## W2C in Pbcn, dilute Zr solute
r2SCAN meta-GGA results
solution energy of Zr: -1.31 eV
Zr dissolution enthalpy under solute-saturated conditions: 0.34 eV
relaxation volume of the Zr solute: 4.7 Å³

## MoCd<sub>7</sub>Sn<sub>8</sub>Sb<sub>8</sub>As<sub>8</sub> in P1
r²SCAN+rVV10 results
shear modulus: 21 GPa
modulus of elasticity: 56 GPa

## Y<sub>5</sub>Pb<sub>3</sub>(11-22) in P6<sub>3</sub>/mcm
r2SCAN meta-GGA results
electron work function: 3.5 eV

## VMoAs<sub>2</sub> in Pmc2<sub>1</sub>
r2SCAN meta-GGA results
ρ<sub>calc</sub>: 7.71 g cm⁻³
energy above the convex hull of competing phases: 37 meV atom⁻¹
cohesive energy of the solid: 4.45 eV/atom
DOS at E<sub>F</sub>: 0.37 per eV per atom

## D03 TaW<sub>3</sub>
r2SCAN meta-GGA results
shear modulus: 125 GPa
modulus of elasticity: 329 GPa

## CaMg<sub>3</sub>Al<sub>8</sub> in P3m1
r2SCAN meta-GGA results
formation energy from the elements: -0.1 eV/atom

## TeSe in P1
HSE06 with spin-orbit coupling results
minimum direct gap minus fundamental gap from HSE06 with spin-orbit coupling: 0.05 eV
HSE06 energy gap without minus with spin-orbit interaction: 0.16 eV

## MgInGaTe<sub>4</sub>(100) in I-4
r²SCAN+rVV10 results
surface energy per unit area: 0.5 J/m²

## Np<sub>3</sub>Ni<sub>8</sub>Zn in R3m
r2SCAN meta-GGA results
magnetic moment per atom: 0.0 μ_B/atom

## T2-MgAl<sub>2</sub>C<sub>2</sub> in P-3m1
the study of doping limits (r²SCAN, against HSE06's band edges) results
E<sub>C</sub> − E<sub>F</sub> at the n-type doping limit: 0.22 eV
p-type pinning level E<sub>pin</sub> − E<sub>VBM</sub>: -0.08 eV
higher of the two doping limits, each measured into the gap from its band edge: 0.22 eV

## Mn<sub>2</sub>Pd<sub>4</sub>AlSn in R-3m
r2SCAN meta-GGA results
magnetic moment per atom: 1.1 μ_B/atom

## Pd<sub>2</sub>SnAs(010) in P2<sub>1</sub>/c
RPA, on RPBE's structures results
CO adsorption energy (RPA): -0.24 eV

## Ir<sub>2</sub>B<sub>3</sub>(10-10) in P6<sub>3</sub>/mmc
r2SCAN meta-GGA results
surface energy per unit area: 1.5 J/m²

## Sr<sub>3</sub>Pd<sub>4</sub>P<sub>4</sub> in Immm
r2SCAN meta-GGA results
magnetic moment per atom: 0.0 μ_B/atom

## chalcopyrite MgSnAs<sub>2</sub>, pair: Mg Sn
PET-MAD, in a cluster expansion on structures that the potential relaxed and DFT didn't results
disordering temperature from a cluster expansion fitted to a machine-learning potential: 1040 K
temperature for complete loss of chemical long-range order from an MLIP cluster expansion (CE): 1080 K
fraction of antisite defects at 1000 K (ML potential cluster expansion): 4.2 %
energy of ordering from the cluster expansion of a machine-learned force field: 61 meV atom⁻¹

## La<sub>5</sub>Ge<sub>3</sub>N in Pnma
r²SCAN+rVV10 results
ρ<sub>calc</sub>: 6.51 g cm⁻³
energy above the convex hull of competing phases: 22 meV atom⁻¹
cohesive energy of the solid: 5.33 eV/atom
DOS at E<sub>F</sub>: 0.13 per eV per atom